| compound | space group | functional | G-modulus [GPa] | Young's modulus of elasticity [GPa] |
|---|---|---|---|---|
| Mn6AlSi (manganese aluminum silicide) | No. 12 | r²SCAN | 66 | 160 |
| Ag2HgSiSeS3 | Cm | r2SCAN+rVV10 | 15 | 40 |
| La2IrPd3Ge4 | P-4m2 | r²SCAN | 38 | 104 |
| Ag2PbSTe3Zn | No. 8 | r2SCAN+rVV10 | 12 | 32 |